DFT results

Ge3P4 [P-43m], at 600 K by r2SCAN meta-GGA → phonon frequency below which 50% of the heat is carried 77 cm-1, phonon frequency below which 90% of the heat is carried 138 cm-1
CaCl2-type PtO2, absolute temperature 300 K by r2SCAN meta-GGA → phonon frequency below which 50% of the heat is carried 128 cm-1, phonon frequency below which 90% of the heat is carried 202 cm-1